Relaxed structures from a DFT study of the reaction Ni(CO)4 → Ni(CO)3* + CO (neutral ligand's displacement) on α-cristobalite SiO2(101) with 4.9 single silanols per nm²

They can include metastable forms and reference structures, such as a clean host or a free molecule. Learned potentials proposed many of the starting structures, and made any amorphous part.

A slab (C4H16NiO68Si32), relaxed in r2SCAN+rVV10 with the first 40 atoms held:
121
Lattice="12.8567 0 0 -2.0524 12.6918 0 0 0 27.5" pbc="T T F"
H 7.08 2.814 6
H 3.353 5.987 6
H -0.375 9.16 6
H 8.755 12.333 6
H 1.73 0.184 6.474
H 10.859 3.357 6.474
H 7.132 6.53 6.474
H 3.405 9.703 6.474
O 5.86 1.102 7.332
O 2.133 4.275 7.332
O 11.262 7.448 7.332
O 7.535 10.621 7.332
Si 6.589 2.542 7.355
Si 2.862 5.715 7.355
Si -0.866 8.888 7.355
Si 8.264 12.061 7.355
Si 2.254 0.295 7.843
O 9.267 0.518 7.773
Si 11.383 3.467 7.843
O 5.539 3.691 7.773
Si 7.656 6.64 7.843
O 1.812 6.864 7.773
Si 3.929 9.813 7.843
O 10.941 10.037 7.773
O 0 2.816 7.898
O 9.129 5.989 7.898
O 5.402 9.162 7.898
O 1.675 12.335 7.898
Si 5.232 0.017 8.345
O 2.383 1.84 8.29
Si 1.505 3.19 8.345
O 11.512 5.013 8.29
Si 10.634 6.363 8.345
O 7.785 8.186 8.29
Si 6.907 9.536 8.345
O 4.058 11.358 8.29
O 7.806 2.577 8.414
O 4.078 5.75 8.414
O 0.351 8.923 8.414
O 9.481 12.096 8.414
Si 9.106 1.719 8.855
O 10.407 2.676 8.863
Si 5.377 4.892 8.854
O 6.68 5.847 8.863
Si 1.65 8.065 8.853
O 2.953 9.02 8.863
Si 10.781 11.238 8.852
O -0.775 12.196 8.863
O 5.247 0.671 9.816
O 1.521 3.838 9.82
O 10.658 7.002 9.824
O 6.912 10.168 9.832
O 10.6 10.656 10.348
O 8.932 1.146 10.358
O 5.176 4.32 10.352
O 1.45 7.497 10.352
Si 4.56 0.436 11.249
O 0.025 2.212 11.235
O 9.148 5.381 11.237
O 1.728 11.708 11.231
Si 0.831 3.618 11.256
Si 9.964 6.781 11.257
O 5.444 8.538 11.277
Si 6.242 9.947 11.281
O 3.538 1.644 11.57
O -0.172 4.838 11.578
O 8.967 8.013 11.564
O 5.243 11.174 11.613
Si 9.378 1.387 11.899
Si 5.634 4.537 11.891
Si 1.912 7.718 11.889
Si 11.059 10.897 11.884
O 7.105 3.931 12.144
O 3.377 7.097 12.141
O 10.845 0.789 12.203
O 9.488 2.96 12.241
O -0.329 10.3 12.168
O -1.69 12.472 12.216
O 5.75 6.103 12.262
O 2.039 9.287 12.252
O 5.723 0.476 12.372
Si 12.403 1.159 12.377
O 1.985 3.624 12.391
Si 8.648 4.33 12.374
O 11.11 6.791 12.4
Si 4.919 7.481 12.399
O 7.403 9.962 12.412
Si 1.223 10.672 12.382
Si 3.306 2.753 12.731
Si -0.414 5.941 12.744
Si 8.74 9.108 12.738
Si 4.988 12.308 12.745
O 8.316 0.608 12.843
O 4.577 3.747 12.832
O 0.846 6.951 12.835
O 9.991 10.131 12.829
O -0.165 1.819 13.841
O 8.874 5.019 13.834
O 1.484 11.368 13.832
O 5.107 8.136 13.874
H 0.762 1.801 14.123
O 2.943 2.005 14.134
H 9.746 4.888 14.228
O -0.746 5.2 14.154
H 6 8.157 14.238
O 8.453 8.355 14.151
H 2.397 11.328 14.154
O 4.593 11.626 14.168
H 3.312 1.126 14.284
H -0.337 4.345 14.321
H 8.782 7.455 14.251
H 5.079 10.853 14.471
O 9.894 2.162 15.283
O -1.506 11.595 15.3
C 10.224 1.146 15.678
C 10.309 11.836 15.687
O 6.673 10.217 15.758
C 7.479 10.998 15.974
Ni 8.689 12.253 16.35
C 8.828 12.41 18.132
O 8.918 12.51 19.262

A slab (C4H16NiO68Si32), relaxed in r2SCAN+rVV10 with the first 40 atoms held:
121
Lattice="12.8567 0 0 -2.0524 12.6918 0 0 0 27.5" pbc="T T F"
H 7.08 2.814 6
H 3.353 5.987 6
H -0.375 9.16 6
H 8.755 12.333 6
H 1.73 0.184 6.474
H 10.859 3.357 6.474
H 7.132 6.53 6.474
H 3.405 9.703 6.474
O 5.86 1.102 7.332
O 2.133 4.275 7.332
O 11.262 7.448 7.332
O 7.535 10.621 7.332
Si 6.589 2.542 7.355
Si 2.862 5.715 7.355
Si -0.866 8.888 7.355
Si 8.264 12.061 7.355
Si 2.254 0.295 7.843
O 9.267 0.518 7.773
Si 11.383 3.467 7.843
O 5.539 3.691 7.773
Si 7.656 6.64 7.843
O 1.812 6.864 7.773
Si 3.929 9.813 7.843
O 10.941 10.037 7.773
O 0 2.816 7.898
O 9.129 5.989 7.898
O 5.402 9.162 7.898
O 1.675 12.335 7.898
Si 5.232 0.017 8.345
O 2.383 1.84 8.29
Si 1.505 3.19 8.345
O 11.512 5.013 8.29
Si 10.634 6.363 8.345
O 7.785 8.186 8.29
Si 6.907 9.536 8.345
O 4.058 11.358 8.29
O 7.806 2.577 8.414
O 4.078 5.75 8.414
O 0.351 8.923 8.414
O 9.481 12.096 8.414
Si 9.104 1.721 8.846
Si 10.776 11.239 8.848
O 10.41 2.671 8.864
Si 5.379 4.893 8.854
O 6.681 5.848 8.862
Si 1.649 8.066 8.855
O 2.953 9.018 8.864
O -0.773 12.188 8.867
O 5.264 0.624 9.839
O 1.542 3.798 9.839
O 10.686 7.004 9.82
O 6.932 10.163 9.833
O 8.884 1.147 10.336
O 10.531 10.677 10.341
O 5.2 4.331 10.356
O 1.438 7.514 10.361
O 9.256 5.284 11.191
O 5.482 8.483 11.233
Si 4.631 0.374 11.3
O 0.127 2.12 11.282
Si 0.916 3.537 11.301
Si 10.017 6.711 11.251
Si 6.275 9.894 11.28
O 1.779 11.654 11.29
O 3.619 1.583 11.638
O -0.116 4.734 11.635
O 8.972 7.893 11.586
O 5.264 11.097 11.645
Si 9.407 1.334 11.853
Si 5.691 4.529 11.889
Si 1.923 7.685 11.898
Si 11.037 10.821 11.867
O 10.872 0.677 12.012
O -0.347 10.18 12.004
O 7.17 3.922 12.105
O 3.399 7.071 12.087
O 9.552 2.891 12.258
Si 8.721 4.272 12.347
O 5.792 6.092 12.293
O 2.018 9.239 12.343
O -1.694 12.366 12.338
O 5.791 0.367 12.423
Si 12.398 1.068 12.362
O 2.076 3.552 12.423
O 11.168 6.725 12.387
Si 4.936 7.458 12.37
O 7.436 9.868 12.408
Si 1.167 10.612 12.362
Si 8.756 9 12.747
O 8.379 0.567 12.826
Si 3.411 2.706 12.794
O 4.656 3.738 12.837
Si -0.368 5.868 12.762
O 0.893 6.876 12.847
O 10.018 10.012 12.826
Si 5.081 12.231 12.793
O 12.554 1.813 13.805
O 8.945 4.994 13.795
O 5.06 8.166 13.831
O 1.267 11.376 13.801
O 3.214 2 14.235
H 9.836 4.914 14.164
O -0.72 5.16 14.186
H 8.712 7.319 14.216
H 5.931 8.204 14.241
O 8.497 8.259 14.17
H 3.417 1.06 14.284
H 4.675 10.659 14.324
O 4.988 11.567 14.264
H -0.305 4.307 14.357
H 0.768 11.005 14.534
H 12.615 1.267 14.592
O 9.665 1.742 15.338
O -1.488 11.111 15.386
C 10.101 0.747 15.674
C 10.314 11.419 15.7
O 6.696 9.791 16.028
C 7.486 10.603 16.103
Ni 8.716 11.903 16.339
C 8.91 12.136 18.109
O 9.034 12.28 19.23

A slab (C4H16NiO68Si32), relaxed in r2SCAN+rVV10 with the first 40 atoms held:
121
Lattice="12.8567 0 0 -2.0524 12.6918 0 0 0 27.5" pbc="T T F"
H 7.08 2.814 6
H 3.353 5.987 6
H -0.375 9.16 6
H 8.755 12.333 6
H 1.73 0.184 6.474
H 10.859 3.357 6.474
H 7.132 6.53 6.474
H 3.405 9.703 6.474
O 5.86 1.102 7.332
O 2.133 4.275 7.332
O 11.262 7.448 7.332
O 7.535 10.621 7.332
Si 6.589 2.542 7.355
Si 2.862 5.715 7.355
Si -0.866 8.888 7.355
Si 8.264 12.061 7.355
Si 2.254 0.295 7.843
O 9.267 0.518 7.773
Si 11.383 3.467 7.843
O 5.539 3.691 7.773
Si 7.656 6.64 7.843
O 1.812 6.864 7.773
Si 3.929 9.813 7.843
O 10.941 10.037 7.773
O 0 2.816 7.898
O 9.129 5.989 7.898
O 5.402 9.162 7.898
O 1.675 12.335 7.898
Si 5.232 0.017 8.345
O 2.383 1.84 8.29
Si 1.505 3.19 8.345
O 11.512 5.013 8.29
Si 10.634 6.363 8.345
O 7.785 8.186 8.29
Si 6.907 9.536 8.345
O 4.058 11.358 8.29
O 7.806 2.577 8.414
O 4.078 5.75 8.414
O 0.351 8.923 8.414
O 9.481 12.096 8.414
Si 9.104 1.719 8.853
O 10.407 2.674 8.864
Si 5.378 4.892 8.854
O 6.68 5.848 8.863
Si 1.651 8.066 8.854
O 2.953 9.021 8.863
Si 10.779 11.238 8.854
O -0.774 12.193 8.864
O 5.259 0.655 9.824
O 1.519 3.821 9.828
O 10.651 7.002 9.825
O 6.928 10.178 9.822
O 8.903 1.149 10.352
O 5.189 4.329 10.357
O 1.457 7.503 10.357
O 10.582 10.674 10.355
O 9.186 5.344 11.243
O 5.455 8.519 11.229
O 1.718 11.697 11.228
Si 4.57 0.416 11.257
O 0.044 2.178 11.258
Si 0.843 3.588 11.27
Si 9.972 6.761 11.263
Si 6.244 9.934 11.257
O 3.561 1.636 11.572
O -0.164 4.808 11.594
O 8.956 7.973 11.59
O 5.226 11.145 11.58
Si 9.366 1.357 11.891
Si 5.647 4.541 11.898
Si 1.917 7.717 11.897
Si 11.04 10.882 11.895
O 10.837 0.746 12.135
O -0.344 10.275 12.143
O 7.119 3.937 12.155
O 3.389 7.114 12.151
O 9.485 2.922 12.271
O 5.758 6.107 12.279
O 2.031 9.284 12.276
O -1.698 12.446 12.282
O 5.716 0.419 12.398
Si 12.379 1.133 12.39
O 2.003 3.605 12.398
Si 8.667 4.308 12.387
O 11.129 6.784 12.394
Si 4.937 7.491 12.38
O 7.397 9.952 12.391
Si 1.2 10.663 12.372
Si 3.33 2.742 12.736
Si -0.403 5.924 12.746
Si 8.72 9.089 12.743
Si 4.995 12.255 12.74
O 8.309 0.569 12.83
O 4.588 3.753 12.833
O 0.862 6.929 12.837
O 9.987 10.091 12.834
O 8.905 5 13.844
O 5.166 8.202 13.83
O 1.415 11.375 13.827
O -0.274 1.819 13.854
O 3.021 1.983 14.142
H 3.308 1.064 14.206
H 9.809 4.95 14.184
O -0.75 5.195 14.159
H 6.063 8.146 14.186
O 8.371 8.358 14.156
H 2.317 11.349 14.177
O 4.668 11.507 14.15
H 0.583 1.68 14.276
H -0.365 4.327 14.323
H 8.742 7.483 14.312
H 4.975 10.598 14.255
O 6.186 1.803 15.349
C 5.548 1.136 16.015
O 1.722 0.234 16.418
C 2.829 0.166 16.68
O 3.489 10.011 16.716
C 3.109 11.074 16.871
Ni 4.575 0.065 17.084
C 4.813 0.581 18.788
O 4.965 0.911 19.866

A slab (C4H16NiO68Si32), relaxed in r2SCAN+rVV10 with the first 40 atoms held:
121
Lattice="12.8567 0 0 -2.0524 12.6918 0 0 0 27.5" pbc="T T F"
H 7.08 2.814 6
H 3.353 5.987 6
H -0.375 9.16 6
H 8.755 12.333 6
H 1.73 0.184 6.474
H 10.859 3.357 6.474
H 7.132 6.53 6.474
H 3.405 9.703 6.474
O 5.86 1.102 7.332
O 2.133 4.275 7.332
O 11.262 7.448 7.332
O 7.535 10.621 7.332
Si 6.589 2.542 7.355
Si 2.862 5.715 7.355
Si -0.866 8.888 7.355
Si 8.264 12.061 7.355
Si 2.254 0.294 7.843
O 9.266 0.518 7.774
Si 11.383 3.467 7.843
O 5.539 3.691 7.774
Si 7.656 6.64 7.843
O 1.812 6.864 7.774
Si 3.929 9.813 7.843
O 10.942 10.037 7.774
O 0 2.816 7.898
O 9.129 5.989 7.898
O 5.402 9.162 7.898
O 1.675 12.335 7.898
Si 5.232 0.017 8.345
O 2.383 1.84 8.29
Si 1.505 3.19 8.345
O 11.512 5.013 8.29
Si 10.634 6.363 8.345
O 7.785 8.186 8.29
Si 6.907 9.536 8.345
O 4.058 11.358 8.29
O 7.806 2.577 8.414
O 4.078 5.75 8.414
O 0.351 8.923 8.414
O 9.48 12.096 8.414
Si 9.104 1.717 8.854
O 10.406 2.675 8.864
Si 5.378 4.893 8.852
O 6.68 5.848 8.864
Si 1.653 8.067 8.851
O 2.954 9.023 8.863
Si 10.78 11.238 8.851
O -0.776 12.195 8.863
O 5.265 0.673 9.814
O 1.504 3.824 9.831
O 10.637 6.986 9.836
O 6.918 10.185 9.819
O 8.909 1.133 10.347
O 10.599 10.645 10.342
O 5.185 4.321 10.35
O 1.483 7.502 10.355
Si 4.574 0.432 11.244
O 1.727 11.713 11.205
O 0.012 2.22 11.281
Si 0.831 3.615 11.282
O 9.165 5.364 11.297
Si 9.969 6.77 11.286
O 5.493 8.524 11.267
Si 6.255 9.954 11.266
O 3.553 1.641 11.56
O -0.139 4.859 11.623
O 8.974 7.999 11.615
O 5.223 11.151 11.598
Si 9.379 1.344 11.884
Si 5.652 4.527 11.887
Si 1.958 7.743 11.886
Si 11.076 10.89 11.872
O 10.844 0.722 12.134
O 7.113 3.9 12.145
O -0.311 10.281 12.139
O 9.5 2.913 12.24
O 3.419 7.122 12.164
O 2.084 9.313 12.239
O -1.662 12.464 12.195
O 5.779 6.089 12.27
O 5.72 0.446 12.383
Si 12.384 1.125 12.384
O 1.998 3.603 12.404
Si 8.659 4.28 12.399
O 11.128 6.786 12.416
Si 4.972 7.481 12.4
O 7.427 10.004 12.378
Si 1.234 10.679 12.357
Si 3.324 2.738 12.728
Si 8.744 9.14 12.746
Si 4.989 12.277 12.745
O 8.317 0.572 12.831
O 4.583 3.75 12.824
Si -0.371 5.984 12.77
O 0.887 6.996 12.836
O 10.024 10.123 12.832
O 1.469 11.384 13.81
O -0.272 1.72 13.879
O 8.855 4.9 13.892
O 5.209 8.141 13.87
O 3.028 1.986 14.143
H 2.376 11.341 14.147
H 3.325 1.071 14.226
H 0.635 1.77 14.204
O -0.671 5.322 14.222
H 6.123 8.132 14.192
O 8.36 8.471 14.176
O 4.621 11.555 14.158
H 9.743 4.831 14.265
H 5.039 10.71 14.354
H 8.826 7.689 14.483
H 0.049 4.868 14.668
O 6.364 2.105 15.012
O 2.572 5.021 15.241
C 5.911 3.006 15.539
C 3.601 4.803 15.683
O 7.063 6.676 16.126
C 6.334 5.804 16.216
Ni 5.205 4.427 16.389
C 5.001 4.037 18.129
O 4.872 3.788 19.232

A slab (C3H16NiO67Si32), relaxed in r2SCAN+rVV10 with the first 40 atoms held:
119
Lattice="12.8567 0 0 -2.0524 12.6918 0 0 0 27.5" pbc="T T F"
H 7.08 2.814 6
H 3.353 5.987 6
H -0.375 9.16 6
H 8.755 12.333 6
H 1.73 0.184 6.474
H 10.859 3.357 6.474
H 7.132 6.53 6.474
H 3.405 9.703 6.474
O 5.86 1.102 7.332
O 2.133 4.275 7.332
O 11.262 7.448 7.332
O 7.535 10.621 7.332
Si 6.589 2.542 7.355
Si 2.862 5.715 7.355
Si -0.866 8.888 7.355
Si 8.264 12.061 7.355
Si 2.254 0.295 7.843
O 9.267 0.518 7.773
Si 11.383 3.467 7.843
O 5.539 3.691 7.773
Si 7.656 6.64 7.843
O 1.812 6.864 7.773
Si 3.929 9.813 7.843
O 10.941 10.037 7.773
O 0 2.816 7.898
O 9.129 5.989 7.898
O 5.402 9.162 7.898
O 1.675 12.335 7.898
Si 5.232 0.017 8.345
O 2.383 1.84 8.29
Si 1.505 3.19 8.345
O 11.512 5.013 8.29
Si 10.634 6.363 8.345
O 7.785 8.186 8.29
Si 6.907 9.536 8.345
O 4.058 11.358 8.29
O 7.806 2.577 8.414
O 4.078 5.75 8.414
O 0.351 8.923 8.414
O 9.481 12.096 8.414
Si 9.1 1.717 8.849
Si 5.38 4.893 8.849
O 10.407 2.669 8.865
O 6.68 5.851 8.862
Si 1.65 8.061 8.85
O 2.949 9.022 8.865
Si 10.782 11.242 8.853
O -0.771 12.194 8.863
O 5.239 0.662 9.824
O 1.544 3.818 9.829
O 10.639 7.002 9.828
O 6.935 10.178 9.824
O 8.862 1.122 10.331
O 5.208 4.314 10.345
O 1.461 7.453 10.336
O 10.611 10.701 10.367
O 0.052 2.19 11.243
O 5.455 8.528 11.225
Si 4.594 0.458 11.284
Si 0.872 3.587 11.274
O 9.231 5.345 11.294
Si 10.003 6.769 11.292
Si 6.259 9.931 11.262
O 1.766 11.725 11.3
O 3.59 1.665 11.634
O -0.128 4.813 11.587
O 8.998 7.984 11.645
O 5.245 11.144 11.597
Si 9.392 1.318 11.847
Si 5.708 4.543 11.869
Si 1.953 7.666 11.864
Si 11.078 10.917 11.903
O 10.861 0.669 11.996
O 7.165 3.904 12.12
O 3.427 7.063 12.107
O 9.539 2.881 12.21
O 5.837 6.113 12.221
O 2.07 9.247 12.181
O -0.308 10.292 12.151
O -1.663 12.475 12.323
O 5.777 0.474 12.388
Si 12.365 1.14 12.351
O 2.017 3.589 12.415
Si 8.715 4.261 12.391
O 11.186 6.796 12.394
Si 4.969 7.465 12.355
O 7.408 9.931 12.4
Si 1.25 10.616 12.355
Si 5.024 12.27 12.739
O 8.369 0.542 12.84
Si 3.376 2.797 12.784
O 4.641 3.804 12.828
Si -0.363 5.915 12.754
O 0.91 6.915 12.843
Si 8.759 9.125 12.775
O 10.02 10.136 12.838
O 12.472 1.915 13.775
O 5.173 8.138 13.825
O 8.914 4.848 13.887
O 1.525 11.18 13.877
H 2.458 11.302 14.117
O 4.613 11.552 14.148
O 3.141 2.138 14.244
H 9.822 4.921 14.208
O -0.699 5.166 14.156
H 6.045 8.025 14.224
O 8.444 8.487 14.233
H -0.356 4.271 14.267
H 5.036 10.714 14.364
H -0.123 1.421 14.56
H 9.171 8.074 14.709
H 3.911 1.896 14.761
O 11.454 8.346 15.131
C -0.677 9.232 15.208
Ni 0.291 10.667 15.568
C -0.723 12.093 15.765
O 0.594 0.262 15.965
C 1.472 10.377 16.868
O 2.137 10.168 17.773

A slab (C3H16NiO67Si32, net moment 2 μB), relaxed in r2SCAN+rVV10 with the first 40 atoms held:
119
Lattice="12.8567 0 0 -2.0524 12.6918 0 0 0 27.5" pbc="T T F"
H 7.08 2.814 6
H 3.353 5.987 6
H -0.375 9.16 6
H 8.755 12.333 6
H 1.73 0.184 6.474
H 10.859 3.357 6.474
H 7.132 6.53 6.474
H 3.405 9.703 6.474
O 5.86 1.102 7.332
O 2.133 4.275 7.332
O 11.262 7.448 7.332
O 7.535 10.621 7.332
Si 6.589 2.542 7.355
Si 2.862 5.715 7.355
Si -0.866 8.888 7.355
Si 8.264 12.061 7.355
Si 2.254 0.295 7.843
O 9.267 0.518 7.773
Si 11.383 3.467 7.843
O 5.539 3.691 7.773
Si 7.656 6.64 7.843
O 1.812 6.864 7.773
Si 3.929 9.813 7.843
O 10.941 10.037 7.773
O 0 2.816 7.898
O 9.129 5.989 7.898
O 5.402 9.162 7.898
O 1.675 12.335 7.898
Si 5.232 0.017 8.345
O 2.383 1.84 8.29
Si 1.505 3.19 8.345
O 11.512 5.013 8.29
Si 10.634 6.363 8.345
O 7.785 8.186 8.29
Si 6.907 9.536 8.345
O 4.058 11.358 8.29
O 7.806 2.577 8.414
O 4.078 5.75 8.414
O 0.351 8.923 8.414
O 9.481 12.096 8.414
Si 9.101 1.717 8.85
Si 5.381 4.894 8.849
Si 1.652 8.063 8.849
O 10.407 2.67 8.865
O 6.68 5.851 8.862
O 2.95 9.024 8.864
Si 10.78 11.239 8.853
O -0.773 12.193 8.864
O 5.238 0.659 9.827
O 1.531 3.808 9.836
O 10.644 7.001 9.829
O 6.936 10.196 9.813
O 8.867 1.128 10.334
O 5.211 4.317 10.346
O 1.476 7.459 10.336
O 10.595 10.675 10.357
O 5.473 8.532 11.209
Si 6.26 9.945 11.249
Si 4.595 0.462 11.289
O 0.056 2.186 11.284
Si 0.873 3.584 11.289
O 9.255 5.331 11.292
Si 10.008 6.763 11.292
O 1.754 11.737 11.309
O 3.602 1.68 11.638
O -0.13 4.809 11.608
O 8.985 7.963 11.645
O 5.237 11.148 11.586
Si 9.396 1.313 11.853
Si 5.718 4.553 11.867
Si 1.974 7.683 11.86
Si 11.077 10.878 11.89
O 10.862 0.661 12.003
O 7.174 3.909 12.115
O 3.447 7.081 12.116
O -0.304 10.26 12.114
O 9.543 2.873 12.231
O 5.853 6.124 12.214
O 2.09 9.263 12.181
O -1.665 12.437 12.297
O 5.777 0.471 12.396
Si 12.373 1.106 12.364
O 2.026 3.601 12.422
Si 8.724 4.258 12.394
O 11.19 6.806 12.399
Si 4.991 7.479 12.35
O 7.422 9.96 12.372
Si 1.244 10.62 12.359
Si 5.023 12.264 12.74
O 8.368 0.537 12.84
Si 3.388 2.811 12.788
O 4.65 3.821 12.831
Si -0.351 5.934 12.754
O 0.927 6.924 12.829
Si 8.742 9.113 12.763
O 10.03 10.092 12.842
O 12.503 1.818 13.818
O 5.217 8.167 13.81
O 8.915 4.863 13.886
O 1.467 11.18 13.889
O 4.636 11.531 14.146
H 9.819 4.924 14.22
O -0.679 5.229 14.183
H 6.11 8.092 14.175
O 8.355 8.482 14.207
H 2.391 11.305 14.158
O 3.162 2.157 14.251
H 5.026 10.666 14.318
H -0.253 4.385 14.369
H -0.119 1.253 14.562
H 9.002 7.951 14.683
H 3.94 1.917 14.758
Ni 0.037 9.796 15.367
C 1.456 8.671 15.453
C -0.944 11.31 15.457
O 2.314 7.925 15.583
O -1.598 12.244 15.615
C -1.255 8.614 15.722
O 10.745 7.853 15.835

A slab (C3H16NiO67Si32), relaxed in r2SCAN+rVV10 with the first 40 atoms held:
119
Lattice="12.8567 0 0 -2.0524 12.6918 0 0 0 27.5" pbc="T T F"
H 7.08 2.814 6
H 3.353 5.987 6
H -0.375 9.16 6
H 8.755 12.333 6
H 1.73 0.184 6.474
H 10.859 3.357 6.474
H 7.132 6.53 6.474
H 3.405 9.703 6.474
O 5.86 1.102 7.332
O 2.133 4.275 7.332
O 11.262 7.448 7.332
O 7.535 10.621 7.332
Si 6.589 2.542 7.355
Si 2.862 5.715 7.355
Si -0.866 8.888 7.355
Si 8.264 12.061 7.355
Si 2.254 0.295 7.843
O 9.267 0.518 7.773
Si 11.383 3.467 7.843
O 5.539 3.691 7.773
Si 7.656 6.64 7.843
O 1.812 6.864 7.773
Si 3.929 9.813 7.843
O 10.941 10.037 7.773
O 0 2.816 7.898
O 9.129 5.989 7.898
O 5.402 9.162 7.898
O 1.675 12.335 7.898
Si 5.232 0.017 8.345
O 2.383 1.84 8.29
Si 1.505 3.19 8.345
O 11.512 5.013 8.29
Si 10.634 6.363 8.345
O 7.785 8.186 8.29
Si 6.907 9.536 8.345
O 4.058 11.358 8.29
O 7.806 2.577 8.414
O 4.078 5.75 8.414
O 0.351 8.923 8.414
O 9.481 12.096 8.414
Si 9.104 1.717 8.852
O 10.406 2.674 8.864
Si 5.376 4.89 8.857
O 6.68 5.844 8.866
Si 1.652 8.068 8.851
O 2.954 9.023 8.862
Si 10.78 11.237 8.851
O -0.776 12.195 8.862
O 5.297 0.668 9.812
O 1.493 3.829 9.83
O 10.64 6.999 9.828
O 6.924 10.194 9.815
O 8.902 1.13 10.343
O 10.596 10.648 10.342
O 5.179 4.324 10.367
O 1.475 7.513 10.357
Si 4.592 0.455 11.235
O 5.487 8.534 11.237
O 1.708 11.759 11.21
O 0.044 2.236 11.33
Si 0.845 3.641 11.296
O 9.175 5.366 11.272
Si 9.971 6.777 11.277
Si 6.257 9.961 11.259
O 3.611 1.711 11.495
O -0.124 4.88 11.647
O 8.965 7.997 11.61
O 5.226 11.16 11.591
Si 9.381 1.345 11.876
Si 5.666 4.545 11.896
Si 1.952 7.773 11.884
Si 11.07 10.892 11.873
O 10.848 0.726 12.112
O -0.312 10.29 12.131
O 9.503 2.915 12.225
O 7.127 3.928 12.155
O 3.411 7.146 12.155
O 2.088 9.347 12.224
O -1.664 12.466 12.199
O 5.765 6.111 12.265
O 5.725 0.459 12.389
Si 12.383 1.127 12.402
O 2.048 3.66 12.387
Si 8.683 4.292 12.39
O 11.129 6.799 12.404
Si 4.963 7.51 12.385
O 7.424 10.003 12.375
Si 1.226 10.706 12.353
Si 3.33 2.739 12.708
Si 8.739 9.135 12.746
Si 4.993 12.28 12.743
O 8.319 0.58 12.831
Si -0.367 6.015 12.786
O 0.886 7.036 12.846
O 10.02 10.12 12.83
O 4.618 3.748 12.882
O 5.197 8.207 13.836
O 1.452 11.417 13.806
O 12.538 1.691 13.911
O 8.908 4.923 13.87
O 2.961 1.894 14.047
H 3.239 0.969 14.102
O -0.663 5.37 14.241
H 6.092 8.153 14.203
O 8.359 8.46 14.174
H 2.347 11.356 14.17
O 4.624 11.56 14.154
H 0.578 1.783 14.252
H 9.788 4.831 14.256
H 5.031 10.71 14.35
H 8.788 7.647 14.455
H 0.081 5.161 14.814
Ni 4.799 4.357 15.137
C 3.136 4.888 15.385
C 6.065 5.567 15.384
O 2.059 5.21 15.621
O 6.828 6.349 15.728
C 5.196 2.771 15.846
O 5.424 1.785 16.372

A slab (C3H16NiO67Si32), relaxed in r2SCAN+rVV10 with the first 40 atoms held:
119
Lattice="12.8567 0 0 -2.0524 12.6918 0 0 0 27.5" pbc="T T F"
H 7.08 2.814 6
H 3.353 5.987 6
H -0.375 9.16 6
H 8.755 12.333 6
H 1.73 0.184 6.474
H 10.859 3.357 6.474
H 7.132 6.53 6.474
H 3.405 9.703 6.474
O 5.86 1.102 7.332
O 2.133 4.275 7.332
O 11.262 7.448 7.332
O 7.535 10.621 7.332
Si 6.589 2.542 7.355
Si 2.862 5.715 7.355
Si -0.866 8.888 7.355
Si 8.264 12.061 7.355
Si 2.254 0.295 7.843
O 9.267 0.518 7.773
Si 11.383 3.467 7.843
O 5.539 3.691 7.773
Si 7.656 6.64 7.843
O 1.812 6.864 7.773
Si 3.929 9.813 7.843
O 10.941 10.037 7.773
O 0 2.816 7.898
O 9.129 5.989 7.898
O 5.402 9.162 7.898
O 1.675 12.335 7.898
Si 5.232 0.017 8.345
O 2.383 1.84 8.29
Si 1.505 3.19 8.345
O 11.512 5.013 8.29
Si 10.634 6.363 8.345
O 7.785 8.186 8.29
Si 6.907 9.536 8.345
O 4.058 11.358 8.29
O 7.806 2.577 8.414
O 4.078 5.75 8.414
O 0.351 8.923 8.414
O 9.481 12.096 8.414
Si 9.1 1.717 8.849
Si 5.38 4.893 8.849
O 10.407 2.669 8.865
O 6.679 5.851 8.862
Si 1.65 8.061 8.85
O 2.949 9.022 8.864
Si 10.782 11.242 8.853
O -0.771 12.194 8.863
O 5.238 0.66 9.825
O 1.545 3.819 9.828
O 10.639 7.002 9.828
O 6.935 10.178 9.824
O 8.86 1.122 10.33
O 5.209 4.313 10.345
O 1.461 7.453 10.336
O 10.611 10.702 10.367
O 0.054 2.19 11.241
O 5.453 8.529 11.226
Si 4.594 0.458 11.286
Si 0.872 3.588 11.273
O 9.228 5.345 11.29
Si 10.001 6.768 11.291
Si 6.258 9.932 11.262
O 1.766 11.726 11.305
O 3.591 1.667 11.635
O -0.13 4.814 11.584
O 8.998 7.984 11.644
O 5.245 11.146 11.596
Si 9.391 1.318 11.846
Si 5.707 4.543 11.869
Si 1.952 7.666 11.864
Si 11.076 10.918 11.904
O 10.86 0.67 11.994
O 7.164 3.904 12.122
O 3.426 7.064 12.109
O 9.538 2.881 12.21
O 5.837 6.114 12.218
O 2.068 9.246 12.182
O -0.31 10.294 12.153
Si 12.364 1.143 12.349
O -1.666 12.476 12.325
O 5.777 0.475 12.39
O 2.017 3.593 12.414
Si 8.714 4.262 12.39
O 11.183 6.792 12.394
Si 4.968 7.465 12.355
O 7.407 9.932 12.4
Si 1.249 10.615 12.358
Si 5.024 12.271 12.74
O 8.369 0.543 12.841
Si 3.373 2.799 12.784
O 4.639 3.805 12.828
Si -0.365 5.913 12.753
O 0.908 6.914 12.842
Si 8.758 9.124 12.774
O 10.019 10.135 12.839
O 12.467 1.924 13.769
O 5.175 8.136 13.825
O 8.917 4.852 13.885
O 1.525 11.175 13.883
H 2.459 11.284 14.126
O 4.614 11.55 14.147
O 3.132 2.142 14.244
H 9.826 4.917 14.206
O -0.698 5.159 14.154
H 6.049 8.026 14.22
O 8.44 8.484 14.23
H -0.357 4.262 14.258
H 5.042 10.714 14.365
H -0.169 1.42 14.561
H 3.896 1.845 14.741
H 9.156 8.041 14.695
O 11.499 8.297 15.108
C -0.652 9.197 15.193
Ni 0.267 10.664 15.557
C -0.794 12.057 15.72
O 0.491 0.2 15.916
C 1.407 10.461 16.91
O 2.029 10.32 17.858
